DFT results

splitting of adsorbed SiH$_2$I$_2$ into adsorbed SiHI$_2$ and one hydrogen adatom on Si-terminated NiSi$_2$(111) with silicon predeposited at an areal density of 15.6 atoms/nm², 1.15 nm² cell by harmonic transition-state theory on r²SCAN+rVV10//rev-vdW-DF2 (remark: the same calculation in rev-vdW-DF2 missed its lab check on clean surfaces' barriers; a lower path, on which other bonds change too, may exist; only an estimate, as no saddle converged) => log₁₀ of the forward rate constant k$_f$ (s⁻¹) at 200 °C 5.9, log₁₀ of the forward rate constant k$_f$ (s⁻¹) at 300 °C 6.9, log₁₀ of the forward rate constant k$_f$ (s⁻¹) at 400 °C 7.7, log10 of the reaction probability per gas-surface collision at 300 °C -5.7
surface reaction OH(a) → H(a) + O(a) over Si-terminated Mo$_3$Si(110) precovered by Si at 17.7 per nm², 1.35 nm² cell by harmonic transition-state theory on r²SCAN+rVV10//rev-vdW-DF2 (remark: the same calculation in rev-vdW-DF2 missed its lab check on clean surfaces' barriers; the search may have missed a lower arrangement of the layer; the barrier may be too low, as DFT didn't follow the whole path) => log₁₀ of the forward rate constant k$_f$ (s⁻¹) at 200 °C 3.8, log₁₀ of the forward rate constant k$_f$ (s⁻¹) at 300 °C 5.3, log₁₀ of the forward rate constant k$_f$ (s⁻¹) at 400 °C 6.4
the reaction HCl* + O* → OH* + Cl* on Ru(0001) precovered with 9.8 O per nm², 1.02 nm² cell by harmonic transition-state theory on optB88-vdW//rev-vdW-DF2 (remark: the same calculation in rev-vdW-DF2 missed its lab check on clean surfaces' barriers) => 200 °C forward rate constant per site at unit coverages, log10(k/s⁻¹) 12.0, 300 °C forward rate constant per site at unit coverages, log10(k/s⁻¹) 12.1, 400 °C forward rate constant per site at unit coverages, log10(k/s⁻¹) 12.3, log10 of the site-normalized backward rate constant in s⁻¹ at unit coverages, 300 °C 7.2
reaction PtO(MeCp)* → PtO* + (MeCp)* on Pt(111) by harmonic transition-state theory on RPBE//rev-vdW-DF2 (remark: an adsorbate's ring lies on the surface, and has nearly left its metal; the barrier may be far too high, as the path may not begin at the reactant's lowest pose) => log₁₀ of the forward rate constant k$_f$ (s⁻¹) at 200 °C 8.8, log₁₀ of the forward rate constant k$_f$ (s⁻¹) at 300 °C 9.7, log₁₀ of the forward rate constant k$_f$ (s⁻¹) at 400 °C 10.2
Ru(CH$_3$CH(CH$_2$)CH$_3$)Cl$_3$* -> Ru(CH$_3$C(CH$_2$)CH$_3$)Cl$_3$* + H* on RuAl(110), Al/Ru terminated by harmonic transition-state theory on r²SCAN+rVV10//rev-vdW-DF2 (remark: the same calculation in rev-vdW-DF2 missed its lab check on barriers; close to its periodic image, so may depend on the cell's size; the slab's lower magnetic state isn't used) => log₁₀ of the forward rate constant k$_f$ (s⁻¹) at 200 °C 7.8, log₁₀ of the forward rate constant k$_f$ (s⁻¹) at 300 °C 8.7, log₁₀ of the forward rate constant k$_f$ (s⁻¹) at 400 °C 9.3, log10 of the site-normalized backward rate constant in s⁻¹ at unit coverages, 300 °C 5.6
reaction Mo(PhEt)2* → Mo(PhEt)* + PhEt* on Mo(110) precovered with 0.6 PhEt per nm², 1.75 nm² cell, PhEt: ethylbenzene by harmonic transition-state theory on RPBE//rev-vdW-DF2 (remark: the path may rise further; only an estimate, as no saddle converged; may be too fast, as any rise to the separated fragments isn't counted; the reactant is unbound in this method, so this means little) => log₁₀ of the forward rate constant k$_f$ (s⁻¹) at 200 °C 0.1, log₁₀ of the forward rate constant k$_f$ (s⁻¹) at 300 °C 2.3, log₁₀ of the forward rate constant k$_f$ (s⁻¹) at 400 °C 3.9
the reaction Rh(CH2CHCH2)(CO)2* → Rh(CO)2* + CH2CHCH2* on Al/Rh-terminated RhAl(110) precovered with 5.9 CH3 per nm², 1.01 nm² cell by harmonic transition-state theory on rev-vdW-DF2 (remark: this method missed its lab check on clean surfaces' barriers; the barrier may be too high, as the path starts above the reactants' lowest state; the layer rearranges into a higher form than its reference, and a lower one may exist; the saddle is mainly another motion than the bond's breaking; may be too fast, as any rise to the separated fragments isn't counted) => log₁₀ of the forward rate constant k$_f$ (s⁻¹) at 200 °C -6.3, log₁₀ of the forward rate constant k$_f$ (s⁻¹) at 300 °C -2.9, log₁₀ of the forward rate constant k$_f$ (s⁻¹) at 400 °C -0.5, log10 of the unblocked reaction probability per gas-surface encounter at 300 °C (no blocking by the layer) -4.3
the reaction SiH3Br* → SiH2Br* + H* on Mo/Si-terminated tetragonal MoSi2(110) by harmonic transition-state theory on rev-vdW-DF2 (remark: this method missed its lab check on barriers; it probably has a faster way to split; the saddle is mainly another motion than the bond's breaking; further bonds break past the saddle) => log₁₀ of the forward rate constant k$_f$ (s⁻¹) at 200 °C 8.5, log₁₀ of the forward rate constant k$_f$ (s⁻¹) at 300 °C 9.3, log₁₀ of the forward rate constant k$_f$ (s⁻¹) at 400 °C 9.9, log10 of the site-normalized backward rate constant in s⁻¹ at unit coverages, 300 °C 9.1, log10 of the reaction probability per gas-surface collision at 300 °C 0.0
the reaction (CH3)3CNH2* → CH3C(CH2)(CH3)NH2* + H* on Rh(111) precovered with 1.9 (EtCp) per nm², 1.57 nm² cell by harmonic transition-state theory on optB88-vdW//rev-vdW-DF2 (remark: the same calculation in rev-vdW-DF2 missed its lab check on clean surfaces' barriers; may be too fast, as any rise to the separated fragments isn't counted) => log₁₀ of the forward rate constant k$_f$ (s⁻¹) at 200 °C 3.3, log₁₀ of the forward rate constant k$_f$ (s⁻¹) at 300 °C 4.9, log₁₀ of the forward rate constant k$_f$ (s⁻¹) at 400 °C 6.0
reaction Ni(CH2CHCH2)(Cp)* + H* → Ni(CH2CHCH2)* + CpH* on Ni/Si-terminated NiSi(010) (axes b < a < c) by harmonic transition-state theory on optB88-vdW//rev-vdW-DF2 (remark: the same calculation in rev-vdW-DF2 missed its lab check on barriers; the saddle is only one stage's, and another may be higher; DFT didn't follow the whole path) => 200 °C forward rate constant per site at unit coverages, log10(k/s⁻¹) 2.7, 300 °C forward rate constant per site at unit coverages, log10(k/s⁻¹) 4.5, 400 °C forward rate constant per site at unit coverages, log10(k/s⁻¹) 5.8, log10 of the site-normalized backward rate constant in s⁻¹ at unit coverages, 300 °C -9.4
SiH$_2$I$_2$* → SiH$_2$I* + I* over Si-terminated C54-TiSi$_2$(111) in the presence of 5.9 I per nm², 1.36 nm² cell by harmonic transition-state theory on rev-vdW-DF2 (remark: this method missed its lab check on clean surfaces' barriers; the layer has a lower arrangement that the search missed; the surface itself rearranges) => log₁₀ of the forward rate constant k$_f$ (s⁻¹) at 200 °C -1.7, log₁₀ of the forward rate constant k$_f$ (s⁻¹) at 300 °C 0.7, log₁₀ of the forward rate constant k$_f$ (s⁻¹) at 400 °C 2.4, log10 of the unblocked reaction probability per gas-surface encounter at 300 °C (no blocking by the layer) -12.0
the reaction NH3* + O* → NH2* + OH* on Al/Cu-terminated θ-CuAl2(101) by harmonic transition-state theory on r²SCAN+rVV10//rev-vdW-DF2 (remark: the same calculation in rev-vdW-DF2 missed its lab check on barriers; the surface itself rearranges) => 200 °C forward rate constant per site at unit coverages, log10(k/s⁻¹) 5.6, 300 °C forward rate constant per site at unit coverages, log10(k/s⁻¹) 6.7, 400 °C forward rate constant per site at unit coverages, log10(k/s⁻¹) 7.5, log10 of the site-normalized backward rate constant in s⁻¹ at unit coverages, 300 °C 8.6
HI* → H* + I* on Al-terminated D0₂₃-ZrAl$_3$(110) by harmonic transition-state theory on rev-vdW-DF2 (remark: this method missed its lab check on barriers) => log₁₀ of the forward rate constant k$_f$ (s⁻¹) at 200 °C 12.3, log₁₀ of the forward rate constant k$_f$ (s⁻¹) at 300 °C 12.3, log₁₀ of the forward rate constant k$_f$ (s⁻¹) at 400 °C 12.3, log10 of the site-normalized backward rate constant in s⁻¹ at unit coverages, 300 °C -3.2, log10 of the reaction probability per gas-surface collision at 300 °C 0.0
the reaction MoBr4* + SiH3* → MoBr3* + SiH3Br* on Si-terminated Mo5Si3(110) by harmonic transition-state theory on RPBE//rev-vdW-DF2 (remark: close to its periodic image, so may depend on the cell's size) => 200 °C forward rate constant per site at unit coverages, log10(k/s⁻¹) -0.7, 300 °C forward rate constant per site at unit coverages, log10(k/s⁻¹) 1.6, 400 °C forward rate constant per site at unit coverages, log10(k/s⁻¹) 3.3, log10 of the site-normalized backward rate constant in s⁻¹ at unit coverages, 300 °C -7.6
bond scission in SiH$_3$CH$_3$* to give CH$_3$* and SiH$_3$* on Si-terminated TaSi$_2$(10$\bar{1}$2) with a pre-existing I adlayer of 6.5 atoms per nm², 1.53 nm² cell by harmonic transition-state theory on RPBE//rev-vdW-DF2 (remark: the surface itself rearranges; an adsorbed state may be short-lived; the barrier may be far too high, as the path may not begin at the reactant's lowest pose; the search may have missed a lower arrangement of the layer; only an estimate, as no saddle converged; the reactant is unbound in this method, so this means little) => log₁₀ of the forward rate constant k$_f$ (s⁻¹) at 200 °C -21.3, log₁₀ of the forward rate constant k$_f$ (s⁻¹) at 300 °C -15.9, log₁₀ of the forward rate constant k$_f$ (s⁻¹) at 400 °C -12.1
dissociation step Ir(CH$_2$CHCH$_2$)$_3$(ad) → Ir(CH$_2$CHCH$_2$)$_2$(ad) + CH$_2$CHCH$_2$(ad) on Ir(211) precovered with 2.2 × 10¹⁴ CH$_2$CHCH$_2$/cm², 1.82 nm² cell by harmonic transition-state theory on optB88-vdW//rev-vdW-DF2 (remark: the same calculation in rev-vdW-DF2 missed its lab check on clean surfaces' barriers; may be too fast, as any rise to the separated fragments isn't counted) => log₁₀ of the forward rate constant k$_f$ (s⁻¹) at 200 °C 11.1, log₁₀ of the forward rate constant k$_f$ (s⁻¹) at 300 °C 11.5, log₁₀ of the forward rate constant k$_f$ (s⁻¹) at 400 °C 11.8, log10 of the unblocked reaction probability per gas-surface encounter at 300 °C (no blocking by the layer) 0.0
the reaction SiH3N(CH3)2* → SiH2N(CH3)2* + H* on Ru/Si-terminated CsCl-type RuSi(110) precovered with 12.3 F per nm², 0.97 nm² cell by harmonic transition-state theory on r²SCAN+rVV10//rev-vdW-DF2 (remark: the same calculation in rev-vdW-DF2 missed its lab check on clean surfaces' barriers; the surface itself rearranges; the layer rearranges into a lower form than its reference; an adsorbed state may be short-lived; it may split as it lands; the layer has a lower arrangement that the search missed; counts from the reactant's rearranged layer; may include a further rebuilding of the surface; may be too fast, as any rise to the separated fragments isn't counted) => log₁₀ of the forward rate constant k$_f$ (s⁻¹) at 200 °C 7.8, log₁₀ of the forward rate constant k$_f$ (s⁻¹) at 300 °C 8.8, log₁₀ of the forward rate constant k$_f$ (s⁻¹) at 400 °C 9.4
CH$_2$NH* → CHNH* + H* on the Al-terminated Ni$_2$Al$_3$(10$\bar{1}$1) surface by harmonic transition-state theory on optB88-vdW//rev-vdW-DF2 (remark: the same calculation in rev-vdW-DF2 missed its lab check on barriers) => log₁₀ of the forward rate constant k$_f$ (s⁻¹) at 200 °C 6.4, log₁₀ of the forward rate constant k$_f$ (s⁻¹) at 300 °C 7.7, log₁₀ of the forward rate constant k$_f$ (s⁻¹) at 400 °C 8.5, log10 of the site-normalized backward rate constant in s⁻¹ at unit coverages, 300 °C 5.2, log10 of the reaction probability per gas-surface collision at 300 °C 0.0
the reaction CH3CH2CCH* → CH3CH2CC* + H* on Co/Si-terminated CoSi2(110) by harmonic transition-state theory on RPBE//rev-vdW-DF2 => log₁₀ of the forward rate constant k$_f$ (s⁻¹) at 200 °C -4.0, log₁₀ of the forward rate constant k$_f$ (s⁻¹) at 300 °C -1.0, log₁₀ of the forward rate constant k$_f$ (s⁻¹) at 400 °C 1.2, log10 of the site-normalized backward rate constant in s⁻¹ at unit coverages, 300 °C 6.1, log10 of the reaction probability per gas-surface collision at 300 °C -5.3
reaction ScCp3* → ScCp2* + (Cp)* on Al/Sc-terminated Al3Sc(111) precovered with 2.5 (Cp) per nm², 2.03 nm² cell by harmonic transition-state theory on RPBE//rev-vdW-DF2 (remark: the surface itself rearranges; an adsorbed state may be short-lived; only an estimate, as no saddle converged; may be too fast, as any rise to the separated fragments isn't counted; the reactant is unbound in this method, so this means little) => log₁₀ of the forward rate constant k$_f$ (s⁻¹) at 200 °C 3.7, log₁₀ of the forward rate constant k$_f$ (s⁻¹) at 300 °C 5.4, log₁₀ of the forward rate constant k$_f$ (s⁻¹) at 400 °C 6.6
reaction CHCHCHCHC* → CHCHCHC* + CH* on Al/Cu-terminated η2-CuAl(001) (axes b < c < a) by harmonic transition-state theory on optB88-vdW//rev-vdW-DF2 (remark: the same calculation in rev-vdW-DF2 missed its lab check on barriers) => log₁₀ of the forward rate constant k$_f$ (s⁻¹) at 200 °C -1.4, log₁₀ of the forward rate constant k$_f$ (s⁻¹) at 300 °C 1.1, log₁₀ of the forward rate constant k$_f$ (s⁻¹) at 400 °C 2.8, log10 of the site-normalized backward rate constant in s⁻¹ at unit coverages, 300 °C 3.8
Si$_3$H$_8$* → SiH$_3$SiH$_2$* + SiH$_3$* on the Co/Si-terminated CoSi(100) surface with 0.6 iPr-dad nm⁻² preadsorbed, 1.56 nm² cell, iPr-dad: 1,4-diisopropyl-1,4-diazabutadiene by harmonic transition-state theory on rev-vdW-DF2 (remark: this method missed its lab check on clean surfaces' barriers; an adsorbate has partly split; an adsorbed state may be short-lived; it may split as it lands) => log₁₀ of the forward rate constant k$_f$ (s⁻¹) at 200 °C 8.6, log₁₀ of the forward rate constant k$_f$ (s⁻¹) at 300 °C 9.3, log₁₀ of the forward rate constant k$_f$ (s⁻¹) at 400 °C 9.8
reaction Hf(N(CH3)2)2Cp(NH)* → Hf(N(CH3)2)2CpN* + H* on Hf/N-terminated HfN(100) by harmonic transition-state theory on optB88-vdW//rev-vdW-DF2 (remark: the same calculation in rev-vdW-DF2 missed its lab check on barriers) => log₁₀ of the forward rate constant k$_f$ (s⁻¹) at 200 °C -8.8, log₁₀ of the forward rate constant k$_f$ (s⁻¹) at 300 °C -4.9, log₁₀ of the forward rate constant k$_f$ (s⁻¹) at 400 °C -2.2, log10 of the site-normalized backward rate constant in s⁻¹ at unit coverages, 300 °C -3.9
CH$_3$CHCH$_2$* → CH$_3$CHCH* + H* on the Al-terminated NiAl(100) surface by harmonic transition-state theory on r²SCAN+rVV10//rev-vdW-DF2 (remark: the same calculation in rev-vdW-DF2 missed its lab check on barriers) => log₁₀ of the forward rate constant k$_f$ (s⁻¹) at 200 °C 1.5, log₁₀ of the forward rate constant k$_f$ (s⁻¹) at 300 °C 3.6, log₁₀ of the forward rate constant k$_f$ (s⁻¹) at 400 °C 5.1, log10 of the site-normalized backward rate constant in s⁻¹ at unit coverages, 300 °C 3.6, log10 of the reaction probability per gas-surface collision at 300 °C 0.0